Simulation summary

| formula | symmetry | system | functional | remark | result |
|---|---|---|---|---|---|
| (110)-oriented AlPd$_{2}$SbZr$_{2}$ surface | I$\bar{4}$2d | 11.0 Å slab | HISS+SOC | doubtful: it includes the strain energy of another functional's geometry | surface energy 1.91 J m-2 |
| MnAl2O4 spinel | Fd-3m | - | DFT-HSE06 | not the ground state | Θ$_{D}$ (elastic) 705.7 K |
| Br$_{6}$CsIn$_{2}$Y | R3 | substitutional I on the Br site (site 1 of 2), sublattice concentration 1/18 | OFR2 | doubtful: it includes the strain energy of another functional's geometry | ΔE$_{sub}$ 0.52 eV |
| Sc6ReO12 | R-3 | (11-20) surface, 9.2 Å film | HISS | - | total magnetic moment per atom 0.05 Bohr magnetons per atom |